At the r²SCAN level, Cs2Ba3Mo3Re2O20 (I-4) shows an energy of formation of -2.45 eV/atom.
At the r2SCAN+rVV10 level, In19As14Te7 (P31m) shows an energy of formation of -0.36 eV/atom.
At the r²SCAN level, Ni2BeSi2 (P-3m1) shows an energy of formation of -0.47 eV/atom.
At the r²SCAN level, LuN (Fm-3m) shows an energy of formation of -2.07 eV/atom. When it is measured, the formation enthalpy is -72.2 kcal/mol (NaCl type).
At the r2SCAN+rVV10 level, KCuHfTeSe2 (Cmcm) shows an energy of formation of -1.14 eV/atom.
According to r²SCAN, YMgAlSiO6 (Ibca) has an energy of formation of -3.34 eV/atom.
At the r2SCAN+rVV10 level, CaBi2S4 (R-3m) shows an energy of formation of -1.00 eV/atom.
According to r²SCAN, Hf3Tl2CN (P2_1/m) has an energy of formation of -0.88 eV/atom.
According to HSE, Be2SeS (Pna2_1) has an energy of formation of -1.05 eV/atom.
According to r²SCAN, YV3O6 (C2/m) has an energy of formation of -2.92 eV/atom.
At the r²SCAN level, Sc2V2C3 (C2/m) shows an energy of formation of -0.64 eV/atom.
At the r²SCAN level, Na2TaW5N8 (Pmmn) shows an energy of formation of -0.70 eV/atom.